crystal & space group & case & functional & remark & result & experimental value \\
\hline
K4ZnSb2 & R-3m, #166 & biaxial ε_∥ = +1%, (10-10) plane & DFT (PBEsol) & doubtful & total (electronic + ionic) dielectric constant 8.9 & - \\
Hf2SSe3 & P-3m1, #164 & - & r2SCAN+rVV10 & - & hole effective mass (harmonic mean over directions) 0.283 m_0 & - \\
SnGeSi6 & Pm, #6 & under +2.25% shear between [100] and [001] & DFT (r2SCAN) & - & strain energy 1.599 meV per atom; shear component of the stress tensor 1.034 GPa & - \\
cubic SrCl2 & - & - & G0W0+BSE & - & lowest direct exciton binding energy 0.774 eV; index of refraction at 589 nm (excitons included) 1.788 & refractive index 1.6 \\
YGaH6 & R-3m, #166 & - & hybrid DFT (HSE06) & - & DOS within ~0.2 eV of E_F 0.047 states/eV per atom & - \\
CdZn3S3Te & P3m1, #156 & - & BEEF-vdW & - & volume 24.4 Å^3/atom & - \\
Zr2TaC3 & Immm, #71 & - & MS-B86bl & - & volume 12.3 Å^3/atom & - \\
CaHgI2 & R-3m, #166 & biaxial ε_∥ = +4.5%, (11-20) plane & r2SCAN0 & - & calculated bandgap 5.20 eV & - \\
PtNiSi & F-43m & - & DFT (PBEsol) & - & C44 61.93 GPa; isotropic Poisson ratio (VRH) 0.397; isotropic aggregate V_P 4.896 km s⁻¹; transverse sound velocity v_t of the polycrystalline aggregate 2.023 km s⁻¹; Debye temperature Θ_D from the average sound velocity 284.9 K & - \\
Cd3Zn5S5Se3 & P3m1, #156 & - & hybrid DFT (HSE06) & - & calculated bandgap 2.12 eV & - \\
Ga5SbAs4 & I-4, #82 & - & r2SCAN+SOC & - & calculated min. direct gap 0.661 eV & - \\
V4InZnC2 & P-6m2, #187 & - & DFT (r2SCAN) & - & ρ(300 K) 39.0 μΩ·cm & - \\
Ta3NbTi2C6 & P3m1, #156 & - & TPSS & - & volume 10.9 Å^3/atom & - \\
Ba4Sc4AsP3 & I4mm, #107 & - & DFT (PBEsol) & - & volume 30.8 Å^3/atom & - \\
SnPb2Si & R3m & - & hybrid DFT (HSE06) & - & calculated bandgap 0.00 eV & - \\
MnFe2Ga3 & Cmmm, #65 & - & DFT (r2SCAN) & - & volume 13.2 Å^3/atom & - \\
NaGeH & P21/m, #11 & in the unit cell of NaSnH & AM05 & without LO-TO splitting & highest-frequency Γ mode without LO–TO splitting 1569 cm^-1 & - \\
ScZrTaO6 & P42nm & - & hybrid DFT (HSE06) & - & E_form -3.40 eV per atom & - \\
Ti2HfC3 & Immm, #71 & - & HISS & - & calculated bandgap 0.00 eV & - \\
BaInAs & P3m1, #156 & - & DFT (r2SCAN) & - & volume 33.1 Å^3/atom & - \\
CaMg2Bi2 & P-3m1, #164 & at a pressure of 0.5 GPa & DFT (r2SCAN) & - & change in cell volume -1.251 % & - \\
ZrAgZn2 & Fm-3m, #225 & - & DFT (r2SCAN) & - & mass per unit volume 8.256 g/cm3; ⟨d_NN⟩ 2.783 Å; a 6.426 Å; avg. NN distance at the Zr site (8 neighbors) 2.783 Å & - \\
YNb2Al4 & I4/mmm, #139 & - & DFT (PBEsol) & - & softest optical mode frequency at q = 0 (negative if unstable) 130.0 cm^-1; e-ph resistivity at 300 K (I ∥ ab) 36.70 μΩ·cm; e-ph resistivity at 300 K (I ∥ c) 24.80 μΩ·cm; EPC constant λ 0.484; electron MFP at 300 K 6.443 nm & - \\
Bi2SbS & R-3m & - & hybrid DFT (HSE06) & - & softest optical mode frequency at q = 0 (negative if unstable) -47.25 cm^-1 & - \\